Computed values

Task: estimate the DFT (PBEsol) result for WTiSi3C5 in P3m1 (-2.4% uniaxial strain along [11-20], other dimensions held).
Answer: theoretical E$_{gap}$ 0.00 eV

Task: estimate the r2SCAN meta-GGA result for AlIn$_2$As$_3$ in #8.
Answer: formation energy per atom -0.10 eV/atom